DFT results

Calculations on W at an interstitial site in zinc-blende Si0.5Ge0.5 (F-43m) (an ordered alloy, charge +1, spin 1/2, about C3v symmetry, nucleus: Si with 4 Ge at 2.40 to 2.51 Å and 1 W at 2.44 Å, 2.44 Å from the atom with the most spin, mean of 3 alike) with PBEsol on HSE06 geometries (remark: sensitive to the k-mesh) yield a Voronoi atomic spin population ρ of 0.015 electrons.
With r2SCAN+rVV10, we obtain for the reaction C2H5* → H* + C2H4(g) (β-hydride elimination; the group's β H atom goes to a surface Sb atom that is bonded to its site) at two bonded surface atoms (Al-C2H5 and bare Sb) on otherwise bare AlSb(110) (1.61 nm² simulation cell) a d(H–Sb) at the TS (bond formed) of 1.78 angstrom, a TS bond length of the C–H bond that is cleaved of 1.97 angstrom, a TS bond length of the shorter of the two Al–C bonds that are cleaved of 2.04 angstrom, a R(Al-C) in the transition-state geometry, longer of the two bonds broken of 2.89 angstrom and a ν_i(TS), lower bound of 688 1/cm.
With DD-PBE0 on HSE06 geometries, we obtain for Be on B's site next to a vacancy of N in h-BN (P63/mmc) (at the measured lattice, charge -1, spin 1/2, about C2v symmetry, nucleus: N with 3 B at 1.46 to 1.52 Å, 1.52 Å from the atom with the most spin, mean of 2 alike) an a_iso(¹⁴N) of -2.59 MHz, a nitrogen-14 anisotropic hyperfine parameter (A∥ − a)/2 of 0.62 MHz, a quadrupolar coupling constant C_Q for nitrogen-14 of 1.07 MHz and a Voronoi atomic spin population ρ of 0.010 electrons.
Calculations on HCOOH(a) → CHOH(a) + O(a) on Ru(0001) precovered with 1.3 2,3-dimethylbutadiene/nm² (1.59 nm² cell, dmbd: 2,3-dimethylbutadiene) with r2SCAN+rVV10//rev-vdW-DF2 (remark: the same calculation in rev-vdW-DF2 missed its lab check on clean surfaces' barriers; the clean surface's cell may differ in width) yield a ΔE_TS relative to the clean surface (gas-phase reference for both) of 0.11 eV.
Calculations on the reaction Al(CH3CH(CH2)CH3)3* → Al(CH3CH(CH2)CH3)2* + CH3CH(CH2)CH3* on Al-terminated RuAl(100) precovered with 1.9 CH3CH(CH2)CH3 per nm² (1.61 nm² cell) with harmonic transition-state theory on rev-vdW-DF2 (remark: this method missed its lab check on clean surfaces' barriers; may be too fast, as any rise to the separated fragments isn't counted) yield a log10 k_f(200 °C) in s⁻¹ of 5.0, a log10 k_f(300 °C) in s⁻¹ of 6.5 and a log10 k_f(400 °C) in s⁻¹ of 7.5.
With ωB97M-V/C-PCM//B3LYP-D4 with no outer waters and a literature proton hydration energy, we obtain for the loss of H⁺ and H2O from the neutral complex [Bi(C6H5O7)(H2O)4] to form [Bi(C6H4O7)(H2O)3]⁻ in water (ligand, in any protonation state: citrate) (remark: the same calculation in ωB97M-V/SMD missed its lab check) an acid dissociation exponent at 25 °C of 7.1.
With TASK on r2SCAN geometries, we obtain for InAlP2 (P-4m2) with Zn on 12.5% of the Al sites (1.4×10²¹ cm⁻³) (ordered alloy, periodic array of neutral dopants, at the undoped r2SCAN lattice, no spin-orbit coupling) (remark: not checked against measurements) a root-mean-square matrix element for hole scattering by dopants, multiplied by the cell volume, at wavevector transfer 0.78 Å⁻¹ and 0.21 eV from the band edge of 60 eV Å³.
Calculations on the step in which adsorbed CCHCHCHCC and adsorbed O react to give adsorbed CCCHCHCC and adsorbed OH on Ir(100) with rev-vdW-DF2 yield a length of the breaking C-H bond in the transition state of 1.55 angstrom, a forming H-O bond distance at the TS of 1.20 angstrom, a rigid-slab imaginary frequency at the first-order saddle point, given as a positive number of 1572 1/cm, a net adsorbate charge at the transition state from Bader analysis of -1.47 e and a change in forward activation energy on including zero-point energy of -0.15 eV.
Calculations on an In atom (bonded to 5 O and 1 H; to 5 O without the defect; 1.99 Å from the defect) at interstitial H (charge -1; as H on metal; nearest metals Ga at 1.9 Å, Ga at 2.0 Å, In at 2.0 Å, Zn at 2.6 Å and In at 3.3 Å) in amorphous phase of In-Ga-Zn-O with 2:3:1 cation stoichiometry with LAK on r2SCAN geometries (remark: such values missed their lab check, which had only other elements; a learned potential made the glass; usually not the lowest form at this charge) yield a C_Q(¹¹⁵In) of -118 MHz.
With r2SCAN, we obtain for C diffusion along the Σ13 (431)[-111] symmetric tilt grain boundary in bcc Mo (remark: this method missed its lab check) an interstitial C E_m ∥ [-111] of 0.63 eV and an interstitial C E_m ∥ [2-57] of 1.71 eV.
Calculations on a Ga atom (with a share of the trapped electrons; neighbours O at 1.91, 1.92, 2.04 and 2.08 Å; nearest metal Ga at 3.00 Å; 1.52 Å from the defect) at an O vacancy (charge 0; the missing O was bonded to 3 In and 1 Ga; nearest metals Ga at 1.5 Å, In at 2.0 Å, In at 2.4 Å, In at 2.5 Å and Ga at 3.5 Å) in amorphous In-Ga oxide (In:Ga = 1:1) with r2SCAN ΔSCF (remark: not checked against measurements; a learned potential made the glass) yield a Ga 2p chemical shift in binding energy, referenced to the average of all Ga sites in the defect-free film of -0.56 eV.
Calculations on ZnO (space group P63mc) with 1.39% Lu occupancy of the Zn sites (5.9×10²⁰ Lu atoms per cm³) (non-SOC calculation, ordered array of neutral impurities, host at its undoped r2SCAN lattice constants) with r2SCAN (remark: the same calculation in HSE06 missed its lab check) yield a calculated shift in bandgap energy from the undoped to the doped crystal (host-like band edges) of 0.016 eV.
Calculations on K on Al's site in Al7BN8 (Cm) (an ordered alloy, on the 4b site with 4 N neighbours at a mean 1.90 Å) with DD-RSH-CAM (remark: a lower state may be missing) yield a transition level ε(−/2−) measured from the VBM of 2.64 eV and a transition level ε(−/2−) measured down from the CBM of 3.26 eV.
Calculations on C on O's site next to Hf on Al's site in α-Al2O3 (R-3c) (in its lowest form at each charge) with HSE06 (remark: not checked against measurements) yield a relaxation volume of the defect with charge +1, electron chemical potential at the VBM of 15.0 Å^3, a relaxation volume for q = +1, E_F at the CBM of 23.2 Å^3, a slope of defect formation energy vs. (001) biaxial tensile strain, charge state +1, Fermi level at VBM of -370 meV/%, a strain derivative of the defect formation energy for uniaxial stress along [100] (tensile strain positive), charge state +1, E_F at the VBM, minimum over defect orientations of -145 meV/% and a max. dE_f/dε over orientations (uniaxial stress ∥ [100], tensile ε > 0, q = +1, E_F = E_VBM) of -116 meV/%.
Calculations on one Re atom on a free-standing 1H-WS2 monolayer with an S tetravacancy, two adjacent sites vacant in both the top and bottom faces (saddle-point geometry for through-sheet diffusion) with r2SCAN+rVV10 yield a normal distance to the central plane of the 2D layer of 0.52 angstrom, an electrons lost by Re according to Bader charge analysis of 0.40 e, a Hirshfeld-partitioned spin magnetization on Re of 0.33 μ_B, a net magnetic moment (spin) of 1 μ_B, a minimum Re–S distance of 2.40 angstrom and a minimum Re–W distance of 2.44 angstrom.
Calculations on the reaction Zn-O + HCl → Zn-Cl + H-O of one molecule with one Zn-O bond in amorphous ZnSnO3 network (at a single typical bond 2.1 Å long, where the attacked zinc has 6 Zn–O bonds and the leaving oxygen has 3 O–Zn and 1 O–Sn bonds, the reacting one at 89°, 107° and 148° to the others) with PBE0-D3(BJ) on r2SCAN+rVV10 geometries (remark: the same calculation in r2SCAN+rVV10 missed its lab check on reaction energies; a learned potential made the glass; other bonds change too; the search is unsure in glasses with a metal; the molecule falls apart with no barrier; the energy may include a settling of the glass) yield an energy change on reaction, starting from the free gas and the gas-free glass (negative when favoured) of 0.62 eV.